compound & symmetry & system & method & remark & calculated bandgap energy [eV] \\
\hline
rhombohedral Cs2RbK2LiBi2 & R3m & - & DD-r2SCANH & - & 1.31 \\
YSc4AlN6 & C2/m & - & HISS & doubtful: the cell's symmetry or starting geometry may have kept it from a lower structure & 1.83 \\
Ru2Ni2Cu3 & R3m & (11-20) surface, 5.1 Å film & DFT-PBEsol & - & 0.00 \\
orthorhombic MgZr3Pt2PdAl2 & Amm2 & (110) surface, 3.5 Å thin film & DFT-PBEsol & doubtful: the gap is so narrow that the bands may be crossed or inverted & 0.07 \\